the gas-phase reaction SiH3(NSi2H6) + H2O → SiH3(OH) + disilazane, NSi2H6: disilylamido; ωB97M(2)//PBE0-D3(BJ) (remark: not checked against measurements); reaction enthalpy at 298 K -23.1 kJ/mol
the reaction HI* → H* + I* on Al-terminated θ-CuAl2(001) precovered with 13.7 O per nm², 1.46 nm² cell; RPBE//rev-vdW-DF2 (remark: the layer has a lower arrangement that the search missed; the barrier may be far too high, as the path may not begin at the reactant's lowest pose; the saddle has no imaginary mode on a rigid slab; the surface itself rearranges; counts from the reactant's rearranged layer; the top may be too high, as its layer is in a higher form than the reactant's; may include a further rebuilding of the surface; the saddle is mainly another motion than the bond's breaking); TS energy vs. gas-phase reactant 1.99 eV
C (space group Fd-3m), B on C's site at the intrinsic stacking fault on (111), charge -1; r2SCAN (VASP); net atomic charge of B from Bader analysis, site nearest the fault plane 2.0 e; d<sub>min</sub>(B–C) at the site closest to the fault plane 1.584 Å; off-center displacement of B at the site closest to the fault plane 0.00 Å; boron Bader net charge away from the fault (bulk-like site) 2.0 e; distance from B to its nearest C neighbor in the bulk-like region far from the fault 1.579 Å; off-site shift Δr(B) at a site remote from the fault 0.00 Å
body-centered cubic Mo(111) with one adsorbed Cl atom in each surface cell, 155 Å² surface cell; LAK + Boltzmann transport (remark: the same calculation in r2SCAN missed its lab check); diffuse scattering fraction 1 - p (0 for specular scattering) 0.957; resistivity increase due to surface scattering times film thickness, per surface, for thick films 11.37 μΩ cm nm; effective diffuse-scattering area per defect 1.3 Å²; resistivity-thickness product increment from surface defects, per unit areal density (1 nm⁻²), referenced to the clean surface 0.15 μΩ cm nm
NaCl-type MgO with 8 Be substituted for Mg per 16 formula units, one quasi-random cell, stress-free, space group P1, pseudocubic axes a ≤ b ≤ c; r2SCAN+rVV10 (remark: not checked against measurements; the rock-salt cell is probably only metastable; includes local shifts around the defects); mean polar off-centring of magnesium along the a axis 0.003 Å; avg. Mg polar shift ∥ b 0.048 Å; polar displacement parallel to c averaged over magnesium sites 0.093 Å; ionic contribution to the polarization based on formal charges 72.6 μC cm⁻²
silicon-rich amorphous SiN:H containing 13 at.% hydrogen (modeled as Si<sub>52</sub>N<sub>56</sub>H<sub>16</sub>), reaction Si-N + H2 → Si-H + H-N of one molecule with one Si-N bond, at one 1.79 Å bond picked for a low transition state, with the attacked Si bonded to 2 N and 2 Si, and the leaving N to 3 Si at angles of 112° and 115° to the bond; rev-vdW-DF2 on r2SCAN+rVV10 geometries (remark: not checked against measurements; the glass is a bond-switching model); energy of the pre-reaction complex relative to the gas-phase molecule and the bare glass 0.27 eV
4H-SiC (space group P63mc), Mg on Si's site next to a vacancy of C, 4H polytype, charge -1, spin 1/2, on the hexagonal site of C and the quasi-cubic site of Si, about Cs symmetry, nucleus: Si with 4 C at 1.88 to 1.89 Å, 6.26 Å from the atom with the most spin, mean of 2 alike; HSE06 hybrid DFT (remark: the isotropic part lacks core polarization); ²⁹Si Fermi contact term -15.9 MHz; b(²⁹Si) (A∥ = a + 2b) -1.16 MHz
O_i in a-In-Ga-Zn-O (In:Ga:Zn = 3:2:1), at a site where it rests at charge 0 as a peroxide ion, with O bonded to Zn at 2.10 Å, In at 2.13 Å, In at 2.37 Å, and O bonded to Ga at 2.08 Å, In at 2.27 Å, In at 2.58 Å; HISS (remark: a learned potential made the glass; not checked against measurements, and a related check on crystals missed; one site in one model); transition level (0/2-) below E<sub>c</sub> 1.21 eV; transition level (0/2-) above E<sub>v</sub> 1.86 eV
amorphous In-Zn oxide (In:Zn = 1:5), O atom (bonded to 4 Zn; 3.43 Å from the defect) (the lower in shift of 2 such) at an O vacancy (charge +2; the missing O was bonded to 4 Zn; nearest metals Zn at 1.9 Å, Zn at 2.0 Å, Zn at 2.1 Å, Zn at 2.5 Å and Zn at 2.9 Å); r2SCAN meta-GGA (remark: not checked against measurements; a learned potential made the glass; without the cell's charged background, about 0.2 eV higher per unit of positive charge; with the core hole its sign may differ); O 1s BE shift (initial state only) vs. mean O BE of the defect-free film -0.34 eV; initial-state O 1s core-level shift (CLS) from the same atom's binding energy in the pristine structure 0.22 eV
anatase cell of 8 TiO<sub>2</sub> units in which indium replaces 4 of the titanium atoms and 2 oxygen atoms are missing, lowest arrangement found, stress-free, space group C2/m, the ideal anatase cell's axes a ≤ b; DFT-LDA (remark: the same calculation in PBEsol on the r2SCAN+rVV10 structure missed its lab check; the anatase cell is partly reconstructed); optical dielectric constant along the a axis 4.42; high-frequency dielectric constant along b 4.60; high-frequency relative permittivity parallel to the c axis 4.71
Ge–S oxidation by H<sub>2</sub>O<sub>2</sub>(aq) in GeS<sub>2</sub> modeled as the GeH<sub>2</sub>(OH)-SGeH<sub>3</sub> cluster, 3 further explicit waters, etchant at 1 mol/L, multistep oxidation; LC-ωPBE-D3(BJ)/SMD//B3LYP-D4 (remark: this method missed its lab check); complexation free energy at 25 °C (reactant complex minus separated reactants) 26.4 kJ/mol; Gibbs energy of the first transition state relative to the separated reactants (S-O forms, O-O breaks and 2 H transfers, 25 °C) 192.2 kJ/mol; Gibbs energy of the first intermediate relative to the separated reactants (with the bond whole after the oxidant has split, 25 °C) -69.1 kJ/mol; Gibbs free energy of TS2 (2 H transfers) relative to the separated reactants at 25 °C -71.2 kJ/mol; Gibbs energy of the second intermediate relative to the separated reactants (with the bond whole after the oxidant has split, 25 °C) -107.3 kJ/mol; Gibbs energy of the third intermediate relative to the separated reactants (adduct after the oxidant has split, 25 °C) -96.5 kJ/mol
amorphous SiO2 with 4.1 OH per nm², reaction O-H* + AlMe3 → O-AlMe2* + CH4 (AlMe3 = trimethylaluminium) at a full inhibitor layer of bis(dimethylamino)dimethylsilane (bound by SiMe2(NMe2)2 + H* → SiC4H12N* + C2H7N; 2.1 per nm²), 1.45 nm² cell, gas at 10 Pa; transition-state theory on optB88-vdW//r2SCAN+rVV10 (remark: not checked against measurements; one patch of a glass that a learned potential made; the slab has a lower form; with estimated vibrations); common logarithm of the net per-site reaction rate in s⁻¹ at 150 °C, competition from other reactions ignored -1.4; common logarithm of the net per-site reaction rate in s⁻¹ at 250 °C, competition from other reactions ignored -1.1; common logarithm of the net per-site reaction rate in s⁻¹ at 350 °C, competition from other reactions ignored -1.1
ZnO (space group P63mc) doped with 1.2×10²¹ cm⁻³ Mo (2.78% of the Zn sublattice), periodic array of neutral dopants, at the undoped r2SCAN lattice, site symmetry 3m, no spin-orbit coupling; TASK on r2SCAN geometries (remark: the same calculation in HSE06 missed its lab check; the Fermi level is uncertain; dopant states pin the Fermi level, so the carrier count is an estimate); E<sub>F</sub> − E<sub>VBM</sub> 3.428 eV; energy upshift ΔE of the fundamental absorption edge 1.548 eV
TiO<sub>2</sub> in the rutile structure with Ti partially replaced by In and Mo (2 and 1, respectively, in 8 formula units), lowest arrangement found, stress-free, space group Imm2, the ideal rutile cell's axes a ≤ b, single domain at 0 K and fixed strain; r2SCAN+rVV10 with PBEsol's Born charges and ε∞ (remark: this method missed its lab check; the cell is polar, so this may be a frozen ferroelectric's response; undoped rutile TiO2 comes out much too soft); average total (electronic + ionic) dielectric constant 55.5; static relative permittivity along the a axis 60.1; static permittivity in the b direction 60.1; ε<sub>c</sub>(0) 46.4
Ru (space group Fm-3m), substitutional Sb on the Ru site at the (111) intrinsic stacking fault; PBEsol on rescaled r2SCAN geometries (VASP) (remark: not checked against measurements; the reference site may not be converged); E<sub>seg</sub> at the site nearest the fault plane, negative for binding 0.762 eV; segregation energy at the lowest-energy site near the fault (negative = bound) -0.053 eV
gaseous SiFBr2, name: dibromofluorosilyl radical; ωB97X-D3(BJ); Si Hirshfeld charge 0.33 e; F Hirshfeld charge -0.19 e; Hirshfeld atomic charge of each Br -0.07 e; Hirshfeld spin population ρ<sub>spin</sub>(Si) 0.66; Hirshfeld spin population ρ<sub>spin</sub>(F) 0.06; per-atom Br Hirshfeld spin population 0.14
a-C:H network whose H atomic fraction is 36% (represented by C<sub>96</sub>H<sub>54</sub>), reaction C=C + HF → C(F)-CH of one molecule with one C=C bond, at one 1.34 Å bond picked as typical, with the attacked C bonded to 3 C, and the double bond's other C to 1 H and 2 C at angles of 118° and 118° to the bond, at the transition state; r2SCAN+rVV10 (remark: the glass is a bond-switching model); Bader charge on the attacked C atom -0.04 e; Bader charge of the double bond's other C -0.08 e; partial charge (Bader) on the molecule's F -0.73 e; Bader effective charge of the H atom that undergoes transfer 0.41 e
H* adlayer on a tetragonal MoSi<sub>2</sub>(110) slab (Mo/Si termination), 1.25 nm² cell; harmonic free energies on optB88-vdW//rev-vdW-DF2 (remark: not checked against measurements; rough, and ignores reactions); coverage in equilibrium with 10 Pa of H<sub>2</sub> at 200 °C 0.0 per nm²; coverage in equilibrium with 10 Pa of H<sub>2</sub> at 300 °C 0.0 per nm²; coverage in equilibrium with 10 Pa of H<sub>2</sub> at 400 °C 0.0 per nm²
In-Ga-O in the amorphous phase (In:Ga at. ratio 1:1), Ga atom (bonded to 5 O; to 4 O without the defect; 2.53 Å from the defect) at interstitial H (charge -1; as a hydroxyl; nearest metals Ga at 2.5 Å, Ga at 2.5 Å, Ga at 2.5 Å, In at 2.5 Å and Ga at 3.1 Å); r2SCAN meta-GGA (remark: not checked against measurements; a learned potential made the glass; metals trap two of the electrons, and in HSE06 such forms are almost never as stable as charge +1; includes a lasting rearrangement of the glass; without the cell's charged background, about 0.2 eV higher per unit of positive charge; with the core hole its sign may differ); Ga 1s BE shift (initial state only) vs. mean Ga BE of the defect-free film -0.18 eV; initial-state Ga 1s core-level shift (CLS) from the same atom's binding energy in the pristine structure -0.19 eV
AlRu (space group Pm-3m), (5 4 -1) facet, unreconstructed, vicinal to (110); DFT (PBEsol) (remark: not checked against measurements); work function φ 4.74 eV
the aqueous cleavage of the Ti-N bond of Ti(OH)3-NH2 (a cluster model of the oxidised surface of a nitride of Ti) by HCl, 3 further explicit waters, etchant at 1 mol/L, its parts already together, a path on which the metal first binds the new group; ωB97M-V/SMD//B3LYP-D4 (remark: this method missed its lab check; a lower path may exist; the metal has fewer neighbors than in many solids, so may react far more easily than its film; the metal may hold too few waters; ωB97M-V's barriers on metals are below measured ones); gas-phase electronic term ΔE‡_gas of the Gibbs energy of activation at 25 °C 90.1 kJ/mol; continuum solvation component of the Gibbs free energy barrier at 25 °C 41.2 kJ/mol; zero-point vibrational energy (ZPVE) contribution to the Gibbs energy of activation at 25 °C -15.2 kJ/mol; thermal contribution to the activation enthalpy (excluding zero-point energy) at 25 °C -0.7 kJ/mol; −TΔ‡S (25 °C) 0.9 kJ/mol
ZnGaInO<sub>4</sub> (space group P2/m), substitutional Si impurity at the Ga site complexed with a substitutional Si impurity at the Ga site, Ga and Zn ordered in rows, charge +2, Ci but nearly C2h symmetry, local vibrational mode: the highest of 8; r2SCAN meta-GGA; fractional contribution to the mode's kinetic energy from the larger contributor of 2 oxygen atoms 1.62 Å from the defect's silicon 0.28; fraction of the mode's kinetic energy on an O atom 1.62 Å from the defect's Si (smaller fraction of 2 such atoms) 0.28; fraction of the mode's kinetic energy on one of the two Si atoms of the defect 0.20; E<sub>kin</sub>(atom)/E<sub>kin</sub>(mode) for the other of the two Si atoms in the defect 0.19
electron-induced heterolysis SnF(NH<sub>2</sub>) → SnF⁺ + NH<sub>2</sub>⁻ in the gas phase; PBE0-D3(BJ)//ωB97X-D3(BJ) (remark: not checked against measurements); thermodynamic threshold energy at 0 K 10.00 eV
the gas-phase ion-pair formation e⁻ + CHF2I → CHFI⁺ + F⁻ + e⁻; ωB97M-V//ωB97X-D3(BJ) (remark: not checked against measurements); thermodynamic threshold energy at 0 K 9.73 eV